Calculated properties

| crystal | case | theory | remark | H binding energy relative to interstitial H 6.3 Å into a-In₃GaZn₂O₈, positive if bound, EF at the VBM of a-In₃GaZn₂O₈ [eV] | Eb(H) referenced to H interstitial 6.3 Å inside a-In₃GaZn₂O₈, bound > 0, EF = EC of a-In₃GaZn₂O₈ [eV] |
|---|---|---|---|---|---|
| C_O + H near the interface of amorphous HfO₂ on amorphous In₃GaZn₂O₈ | 6.4 Å deep in a-In₃GaZn₂O₈, measured from interface 2 | r²SCAN | one site in one model; includes a wider rearrangement of the stack; the passivant doesn't stay bonded at the defect; not checked against measurements | 0.53 | 0.53 |